Calculated properties

DFT (PBEsol) predicts that Cd5S2Se2Te (space group Cm) has an electron effective mass of 0.06 m₀. HSE06 hybrid DFT gives RbAgI₂ (space group I4̄m2, #119) a volume of 40.2 Å³/atom. SevenNet-l3i5 (machine-learned potential) predicts that a neutral Ag interstitial in Mg2Au9Ag (space group P4/mmm) (48-atom cell, from the pure elements) has a formation enthalpy of 2.70 eV. HSE06 hybrid DFT predicts that a C-for-P substitution (site 2 of 2) in InGa₂PAs₂ (space group P3m1, #156) (1 out of 8) has a calculated largest gap near EF of 0.804 eV and a calculated energy gap between occupied and unoccupied states of 0.000 eV.